Calculated properties

A Zn atom (bonded to 3 O and 1 H; to 4 O without the defect; 1.72 Å from the defect) at an O vacancy holding two H (charge +2; as one H on metal and a hydroxyl; the missing O was bonded to 1 Ga and 3 Zn; nearest metals Zn at 1.8 Å, Zn at 1.9 Å, Zn at 2.7 Å, Ga at 3.1 Å and In at 3.4 Å) in glassy InGaZnO4 was studied in DFT (r2SCAN) (remark: such values missed their lab check; a learned potential made the glass), where its ⁶⁷Zn NMR quadrupolar coupling parameter C_Q equals -16.0 MHz and its EFG asymmetry parameter η equals 0.74.